{"formula": "CsRbIn2Br6", "sg": "Cm", "xc": "r2SCAN+rVV10", "remark": "doubtful: it includes the strain energy of another functional's geometry", "ΔH_mix relative to CsInBr3 (Imm2) and RbInBr3 (Imm2) [meV/atom]": 0.878}